Computed values

Ca2Ga2O5 (space group Ima2); r²SCAN+rVV10; interband spacing to the next-higher band at the electron band edge: 2.55 eV; smallest energy separation to the next band among states near the valence band maximum: 0.38 eV; minimum eigenvalue of the hole effective-mass tensor: 0.39 m0; energy separation between the VBM and the opposite-spin valence band edge: 0.00 eV; vertical energy spacing from the valence band edge to the next band below: 0.46 eV
BaCu$_2$SnS$_4$ (space group #152); r²SCAN; interband spacing to the next-higher band at the electron band edge: 0.94 eV; smallest energy separation to the next band among states near the valence band maximum: 0.00 eV; minimum eigenvalue of the hole effective-mass tensor: 0.90 m0; largest principal effective mass of holes: 3.40 m0; energy separation between the VBM and the opposite-spin valence band edge: 0.00 eV; vertical energy spacing from the valence band edge to the next band below: 0.04 eV
Zn$_2$Ta$_2$O$_7$ (space group #12); r²SCAN+rVV10; interband spacing to the next-higher band at the electron band edge: 1.20 eV; smallest energy separation to the next band among states near the valence band maximum: 0.19 eV; minimum eigenvalue of the hole effective-mass tensor: 2.25 m0; largest principal effective mass of holes: 6.99 m0; energy separation between the VBM and the opposite-spin valence band edge: 0.00 eV; vertical energy spacing from the valence band edge to the next band below: 0.59 eV
In$_4$GeS$_4$ (space group #205); r²SCAN; interband spacing to the next-higher band at the electron band edge: 1.11 eV; smallest energy separation to the next band among states near the valence band maximum: 0.00 eV; minimum eigenvalue of the hole effective-mass tensor: 1.34 m0; largest principal effective mass of holes: 1.34 m0; energy separation between the VBM and the opposite-spin valence band edge: 0.00 eV; vertical energy spacing from the valence band edge to the next band below: 0.00 eV